DFT results

Within r2SCAN+rVV10, Nd1 Sb1 Te1 (P4/nmm) is found to have a density of 7.31 g/cm³, an energy above competing phases of -95 meV/atom and a states at Fermi level of 0.22 per eV per atom.

orthorhombic NaOH was studied in rev-vdW-DF2, where its formation energy equals -1.39 eV/atom. In the lab, it shows a formation enthalpy of -426.6 kJ/mol (α, 298 K).

Within r2SCAN+rVV10, K2 Sn1 Te5 (I4/mcm) is found to have a calculated Kane energy of the transition across the least direct gap of 0.00 eV.

Within r2SCAN meta-GGA, N1 Nb1 O2 Sr1 (Ima2) is found to have a formation energy of -2.55 eV/atom.

Li2 O6 Ti1 W1 (Pc) was studied in r2SCAN meta-GGA (remark: without LO-TO splitting), where its highest zone-center phonon frequency equals 953 cm-1.

Br2 Cs1 H1 (I4/mcm) was studied in PBE0, where its net magnetic moment equals 0.00 μB/atom.

Cs1 H5 Na1 Rh1 (Ama2) was studied in r2SCAN meta-GGA, where its net magnetic moment equals 0.00 μB/atom.

BiNbO4 (Pnna) was studied in r2SCAN meta-GGA, where its electronic permittivity equals 5.55, its lowest optical vibration equals 19 cm⁻¹, its highest vibration at Γ, with the longitudinal shift equals 882 cm⁻¹, its largest principal refractive index equals 2.40 and its largest principal Born charge of Nb equals 7.71 e.

Within r2SCAN meta-GGA, Ga3 Li1 Ni2 (P6/mmm) is found to have a formation energy of -0.25 eV/atom.

Br4 O1 W1 (I4) was studied in r2SCAN+rVV10, where its hole mass in the heaviest direction equals 10.2 mₑ, its holes' distance to the next band at their edge equals 0.00 eV, its electrons' least distance to the next band, among the states near their edge equals 0.52 eV, its holes' least distance to the next band, among the states near their edge equals 0.00 eV, its distance from the electrons' edge to the other spin's equals 0.00 eV and its distance from the holes' edge to the other spin's equals 0.00 eV.

Ni7Ga5 (Immm) was studied in r2SCAN meta-GGA, where its shear modulus equals 56 GPa and its Young's modulus equals 153 GPa.

Br3 Cl1 Zn1 (P21/m) was studied in r2SCAN meta-GGA, where its electronic permittivity by r2SCAN equals 3.96.

Within r2SCAN+rVV10, La1 N2 Sb1 (C2/c) is found to have a formation energy of -0.71 eV/atom.

Within PBEsol, for the best-conducting or the mean polarisation, Ga1 Mg1 Zn1 (P63mc) (wavelength: 300, thickness: 10) (remark: above a zero of ε1 at 2.89 eV that is too damped to count) is found to have an energy of the lowest plasmon for the best-conducting or the mean polarisation of 12.62 eV.

Within r2SCAN+rVV10, Bi1 Rh1 Th1 (F-43m) is found to have a volume of 25.8 Å³/atom.

Be2 Ni1 Pt1 (Fm-3m) was studied in DFT (PBEsol), where its phonon-limited resistivity at 300 K equals 5.8 μΩ cm.

Ge2 Se1 Te1 (Cm) was studied in HSE06 hybrid DFT, where its calculated least direct gap equals 0.92 eV.

InPo (Pm-3m) was studied in r2SCAN+rVV10, where its calculated band gap equals 0.00 eV.

Al1 Ga1 Yb1 (P63mc) was studied in BEEF-vdW, where its net magnetic moment equals 0.00 μB/atom.

Within r2SCAN meta-GGA, F4 Ti1 (I4/mmm) is found to have a net magnetic moment of 0.00 μB/atom.

K2TeS2 (Cmc21) (start: r²SCAN) was studied in G0W0 from r2SCAN, where its least direct gap by G0W0 from r2SCAN equals 2.42 eV and its excess of the least direct gap over the band gap by G0W0 from r2SCAN equals 0.07 eV.

Be3 Cu1 Mo2 (R-3m) was studied in linear response in PBEsol, where its electron-phonon coupling λ equals 0.40.

tetragonal LiYO2 (I41/amd) was studied in r2SCAN, of the electrons alone, at long wavelengths, where its refractive index equals 1.878 and its birefringence equals 0.013.

B4 F16 Li3 Na1 (P2/m) was studied in r2SCAN meta-GGA, where its density equals 2.53 g/cm³, its energy above competing phases equals 7 meV/atom and its cohesive energy equals 5.03 eV/atom.